{"compound": "ordered Mg0.4Hg0.2Zn0.4Se", "space_group": "I-4m2", "method": "SOGGA", "remark": "doubtful: it includes the strain energy of another functional's geometry", "formation energy per atom [eV/atom]": -0.7}
{"compound": "IrRh3P8", "space_group": "P1", "method": "GGA-PBEsol", "formation energy per atom [eV/atom]": -0.7}
{"compound": "ordered GaAlSTe0.5Se1.5", "space_group": "P1", "method": "DFT-LDA", "remark": "doubtful: it includes the strain energy of another functional's geometry", "formation energy per atom [eV/atom]": -0.7}
{"compound": "ScAgAl", "space_group": "P-62c", "method": "GGA-PBEsol", "formation energy per atom [eV/atom]": -0.4}
{"compound": "Mo8CP3", "space_group": "P422", "method": "PET-OMat-S (machine-learned potential)", "formation energy per atom [eV/atom]": -0.2}
{"compound": "CaAg2TeSe4", "space_group": "Imma", "method": "PET-OMAD-S (machine-learned potential)", "formation energy per atom [eV/atom]": -0.5}
{"compound": "MgCu2SiTe4", "space_group": "Pmn21", "method": "GGA-PBEsol", "formation energy per atom [eV/atom]": -0.2}
{"compound": "Ba2SrZr2PbO9", "space_group": "P-3m1", "method": "DFT-LDA", "remark": "doubtful: it includes the strain energy of another functional's geometry", "formation energy per atom [eV/atom]": -3.1}
{"compound": "RuZn4Cd2", "space_group": "I4/mmm", "method": "HSE", "formation energy per atom [eV/atom]": 0.0}
{"compound": "Hf6GeAs2", "space_group": "P-62m", "method": "HSE", "remark": "doubtful: it includes the strain energy of another functional's geometry", "formation energy per atom [eV/atom]": -0.8}
{"compound": "Cu9CoSb2", "space_group": "P-3m1", "method": "TM", "remark": "doubtful: it includes the strain energy of another functional's geometry", "formation energy per atom [eV/atom]": 0.1}
{"compound": "Sr2Ni3", "space_group": "P-3m1", "method": "AM05", "remark": "doubtful: it includes the strain energy of another functional's geometry", "formation energy per atom [eV/atom]": 0.0}